First-principles data

We ran DD-r2SCAN on the (La<sub>Hf</sub> + H<sub>i</sub>) complex in monoclinic HfO<sub>2</sub> (spin magnetic moments of 1 and 0 μB in charge states +1 and 0, respectively, metastable in charge state 0) (remark: such values missed their lab check) and found that its effective phonon energy ħΩ in charge state +1, along the +1/0 configuration coordinate is 26 meV, its E<sub>rel</sub> (q = 0, from the q = +1 geometry) is 1.62 eV, its dimensionless Huang–Rhys coupling constant S for the defect relaxing in charge state 0 from its charge +1 geometry is 51, its effective phonon energy ħΩ in charge state 0, along the +1/0 configuration coordinate is 28 meV and its full width at half maximum of the emission band at 0 K for electron capture at charge +1 is 0.61 eV.
When the point defect V<sub>In</sub> in zinc-blende InP in F-43m, #216 (N↑ − N↓ equivalent to 1 μB at q = -2 and 0 μB at q = -3) is calculated with DFT (r2SCAN) (remark: such values missed their lab check), the effective phonon energy ħΩ in charge state -2, along the -2/-3 configuration coordinate is 10 meV, the E<sub>rel</sub> (q = -3, from the q = -2 geometry) is 0.31 eV, the dimensionless Huang–Rhys coupling constant S for the defect relaxing in charge state -3 from its charge -2 geometry is 23 and the effective phonon energy ħΩ in charge state -3, along the -2/-3 configuration coordinate is 13 meV.
We ran DD-r2SCAN on the point defect Li<sub>Zn</sub> in ZnGaInO<sub>4</sub> in P2/m, #10 (cation-ordered cell, M = 1 μB at charge 0, M = 0 μB at charge -1) (remark: such values missed their lab check) and found that its effective phonon energy ħΩ in charge state 0, along the 0/-1 configuration coordinate is 26 meV, its E<sub>rel</sub> (q = -1, from the q = 0 geometry) is 1.50 eV, its dimensionless Huang–Rhys coupling constant S for the defect relaxing in charge state -1 from its charge 0 geometry is 45, its effective phonon energy ħΩ in charge state -1, along the 0/-1 configuration coordinate is 30 meV and its full width at half maximum of the emission band at 0 K for electron capture at charge 0 is 0.47 eV.
When the (Zn<sub>Si</sub> + H<sub>i</sub>) complex in c-Si (N↑ − N↓ equivalent to 1 μB at q = 0 and 0 μB at q = -1) is calculated with DD-r2SCAN (remark: such values missed their lab check), the effective phonon energy ħΩ in charge state 0, along the 0/-1 configuration coordinate is 24 meV, the E<sub>rel</sub> (q = -1, from the q = 0 geometry) is 0.13 eV, the dimensionless Huang–Rhys coupling constant S for the defect relaxing in charge state -1 from its charge 0 geometry is 4.6, the effective phonon energy ħΩ in charge state -1, along the 0/-1 configuration coordinate is 28 meV and the full width at half maximum of the emission band at 0 K for electron capture at charge 0 is 0.15 eV.
We ran DFT (r2SCAN) on the point defect O<sub>i</sub> in beta-Si<sub>3</sub>N<sub>4</sub> (N↑ − N↓ equivalent to 1 μB at q = -1 and 0 μB at q = -2) (remark: one charge is never the lowest (negative U); one vibration describes it poorly; such values missed their lab check) and found that its effective phonon energy ħΩ in charge state -1, along the -1/-2 configuration coordinate is 37 meV, its dimensionless Huang–Rhys coupling constant S for the defect relaxing in charge state -2 from its charge -1 geometry is 47, its effective phonon energy ħΩ in charge state -2, along the -1/-2 configuration coordinate is 40 meV and its full width at half maximum of the emission band at 0 K for electron capture at charge -1 is 0.48 eV.
When the point defect Mg<sub>Ga</sub> in beta-Ga<sub>2</sub>O<sub>3</sub> (6-fold O-coordinated Ga site, mean distance 2.00 Å, total magnetic moment 2 μB for q = +1 and 1 μB for q = 0, metastable configuration for q = 0) is calculated with DD-r2SCAN (remark: such values missed their lab check), the effective phonon energy ħΩ in charge state +1, along the +1/0 configuration coordinate is 32 meV, the E<sub>rel</sub> (q = 0, from the q = +1 geometry) is 1.22 eV, the dimensionless Huang–Rhys coupling constant S for the defect relaxing in charge state 0 from its charge +1 geometry is 28 and the effective phonon energy ħΩ in charge state 0, along the +1/0 configuration coordinate is 38 meV.
We ran DFT (r2SCAN) on the (F<sub>i</sub> + H<sub>i</sub>) complex in α-quartz SiO<sub>2</sub> (spin magnetic moments of 1 and 0 μB in charge states +1 and 0, respectively, metastable in charge state 0) (remark: one charge would lose its carrier to a band; such values missed their lab check) and found that its effective phonon energy ħΩ in charge state +1, along the +1/0 configuration coordinate is 34 meV, its E<sub>rel</sub> (q = 0, from the q = +1 geometry) is 1.72 eV, its dimensionless Huang–Rhys coupling constant S for the defect relaxing in charge state 0 from its charge +1 geometry is 32, its effective phonon energy ħΩ in charge state 0, along the +1/0 configuration coordinate is 47 meV and its full width at half maximum of the emission band at 0 K for electron capture at charge +1 is 0.84 eV.
When the point defect Ca<sub>Zr</sub> in monoclinic ZrO<sub>2</sub> in P2<sub>1</sub>/c, #14 (N↑ − N↓ equivalent to 1 μB at q = -1 and 0 μB at q = -2) is calculated with hybrid DFT (HSE06) (remark: one charge is never the lowest (negative U); such values missed their lab check), the effective phonon energy ħΩ in charge state -1, along the -1/-2 configuration coordinate is 36 meV, the E<sub>rel</sub> (q = -2, from the q = -1 geometry) is 1.34 eV, the dimensionless Huang–Rhys coupling constant S for the defect relaxing in charge state -2 from its charge -1 geometry is 30, the effective phonon energy ħΩ in charge state -2, along the -1/-2 configuration coordinate is 41 meV and the full width at half maximum of the emission band at 0 K for electron capture at charge -1 is 0.59 eV.
When the point defect Mg<sub>Hf</sub> in ordered Hf<sub>0.5</sub>Zr<sub>0.5</sub>O<sub>2</sub> in Pc, #7 (N↑ − N↓ equivalent to 1 μB at q = -1 and 0 μB at q = -2) is calculated with hybrid DFT (HSE06) (remark: one charge is never the lowest (negative U); such values missed their lab check), the effective phonon energy ħΩ in charge state -1, along the -1/-2 configuration coordinate is 32 meV, the E<sub>rel</sub> (q = -2, from the q = -1 geometry) is 1.43 eV, the dimensionless Huang–Rhys coupling constant S for the defect relaxing in charge state -2 from its charge -1 geometry is 34, the effective phonon energy ħΩ in charge state -2, along the -1/-2 configuration coordinate is 38 meV and the full width at half maximum of the emission band at 0 K for electron capture at charge -1 is 0.58 eV.
We ran DD-r2SCAN on Ga on Si's site in 4H-SiC in P63mc (on the hexagonal site of Si, net spin 1 μB at charge 0 and 0 μB at charge -1) (remark: such values missed their lab check) and found that its effective phonon energy ħΩ in charge state 0, along the 0/-1 configuration coordinate is 41 meV, its E<sub>rel</sub> (q = -1, from the q = 0 geometry) is 0.34 eV, its dimensionless Huang–Rhys coupling constant S for the defect relaxing in charge state -1 from its charge 0 geometry is 5.0, its effective phonon energy ħΩ in charge state -1, along the 0/-1 configuration coordinate is 58 meV and its full width at half maximum of the emission band at 0 K for electron capture at charge 0 is 0.40 eV.